First-principles data

According to r2SCAN+rVV10, TeSe2 (C2, No. 5) has a calculated minimum direct band gap of 0.84 eV.
At the DFT (r2SCAN) level, MnPd6Bi (P4/mmm) shows a shear modulus μ of 45 GPa and a Young's modulus of 124 GPa.
According to r2SCAN+rVV10, NaYS2O8 (C2/m, No. 12) has a bulk modulus B of 33 GPa.
At the r2SCAN+rVV10 level, the (001) surface of Ni5SbSe2 (I4/mmm) (no spin) shows a surface energy σ of 0.2 J/m2.